formula  system  functional  remark  mean Zr polar displacement along the a axis [angstrom]  mean polar displacement Δ_Zr along b [angstrom]  mean Zr polar displacement along the c axis [angstrom]
BaZrO3 perovskite with 1 Ca on Zr sites and 1 oxygen vacancy per 8 f.u.  min-energy config. found, stress = 0, SG Pm, axes a_pc ≤ b_pc ≤ c_pc  r²SCAN+rVV10  not checked against measurements; includes local shifts around the defects  0.014  0.008  0.000